With r²SCAN, we obtain for Br substituting for Se in Hf4AlC2Se [P-6m2] (1 in 4) a substitutional energy of 1.43 eV. With r²SCAN, we obtain for Cs12Pt6CP11 [P1] a largest on-site spin moment of 0.214 μB. Calculations on a neutral vacancy on the Pt sublattice (VPt) (site 1 of 3) in Ca2Pt4AuSn3 [P-4m2, no. 115] (cell size N_atoms = 30) with MS-B86bl yield a DOS near E_F (about ±0.4 eV) of 0.451 states/eV per atom. With PET-MAD-S 1.6 (machine-learned potential), we obtain for Hf4RuRh3 [I4/mmm, no. 139] an elastic constant C44 of 43.36 GPa, a Hill-averaged Poisson ratio of 0.388, a longitudinal wave speed c_L in a polycrystal of 3.892 km/s, a speed of sound (shear waves, polycrystal) of 1.667 km/s and a θ_D^el of 217.1 K. Calculations on TaWC [P-3m1, no. 164] with r2SCAN-L (remark: doubtful: it includes the strain energy of another functional's geometry) yield a formation energy of -0.32 eV atom⁻¹. Calculations on Fe substituting for Sc in thortveitite (Sc2Si2O7) [C2/m] (1 in 8) with PBEsol yield a net spin magnetisation per cell of 5 μB and a largest on-site spin moment of 3.954 μB. Calculations on the (110) surface of Sc3Te2Se2 [C2/m, no. 12] (11.1 Å thin film) with HISS (remark: doubtful: it includes the strain energy of another functional's geometry) yield a surface energy of 0.63 J/m2. Calculations on NaSrAs [F-43m, no. 216] with PBEsol yield a lowest zone-centre optic mode frequency (negative when imaginary) of 148.2 cm⁻¹. With PBEsol, we obtain for the (100) surface of Ni3Cu4 [C2/m, no. 12] (16.1 Å thin film) a surface energy of 2.38 J/m2. Calculations on a neutral vacancy on the Mn sublattice (VMn) in Hf2MnIr [Fm-3m, no. 225] (32-atom cell, chemical potentials of the pure elements) with MACE-MPA-0 (machine-learned potential) yield an E_f of 0.50 eV. With PBEsol, we obtain for Mg-site Cu (CuMg) (site 2 of 2) in Mg2Cd4SeTe5 [Pmm2, no. 25] (site fraction 1/4) a calculated largest spacing between adjacent energy levels near the Fermi level of 0.762 eV and a calculated occupied-unoccupied gap of 0.000 eV. With r²SCAN, we obtain for Ag substituting for Cd (site 2 of 3) in Cd3PI3 [Pm] (1 in 12) a net spin magnetisation per cell of 1 μB and a largest on-site spin moment of 0.358 μB. Calculations on the (010) surface of Sr2SbSnP [P21/m, no. 11] (13.2 Å thin film) with PBEsol yield an EA of 3.54 eV. With PBEsol, we obtain for ZnHg7Se2Te4S2 [P1, no. 1] a ΔE_mix vs. Cm Zn4SeTe2S and Cm Hg4SeTe2S of 5.770 meV/atom. With PBEsol, we obtain for Zn-site Ga (GaZn) (site 3 of 3) in Zn3Mo2O9 [P21/m, no. 11] (site fraction 1/6) a calculated largest spacing between adjacent energy levels near the Fermi level of 2.635 eV and a calculated occupied-unoccupied gap of 0.000 eV. With r²SCAN, we obtain for the (110) surface of Zr4MnRh3 [P4/mmm, no. 123] (11.4 Å thin film) a spin polarization P close to the Fermi level of -6.56 % and a largest on-site spin moment of 3.619 μB. With r²SCAN, we obtain for TaTiSi [P4/mbm, no. 127] a K_0 of 188 GPa. Calculations on PdAl5 [I4/mcm, no. 140] with r2SCAN+SOC yield a DOS near E_F (about ±0.4 eV) of 0.250 states/eV per atom. With SevenNet-l3i5 (machine-learned potential), we obtain for the (110) surface of Ir2Ni [I4/mmm, no. 139] (9.5 Å thin film) a surface energy of 2.35 J/m2. With r²SCAN, we obtain for a neutral vacancy on the Zr sublattice (VZr) in Sc2ZrS3 [P63/mmc, no. 194] (36-atom cell, chemical potentials of the pure elements) an E_f of 1.05 eV. Calculations on the (110) surface of Ga2NP [Pmc21, no. 26] (12.1 Å thin film) with r2SCAN+D3(BJ)-ATM yield a calculated minimum direct energy gap of 1.583 eV. Calculations on La8Pt2Se2TeS3 [C2/m] with PET-MAD-S 1.6 (machine-learned potential) yield a formation energy of -2.01 eV atom⁻¹. Calculations on the (001) surface of Ta3Nb2C5 [Immm, no. 71] (15.7 Å thin film) with LDA (remark: doubtful: it includes the strain energy of another functional's geometry) yield a surface energy of 4.01 J/m2. With PBEsol, we obtain for Ba4LaO5 [I4, no. 79] a DOS near E_F (about ±0.2 eV) of 0.209 states/eV per atom, a G_H of 38.69 GPa, an aggregate Young's modulus Y (VRH) of 99.46 GPa, an elastic constant C11 of 135.8 GPa, an elastic constant C12 of 53.21 GPa and an elastic constant C13 of 50.13 GPa.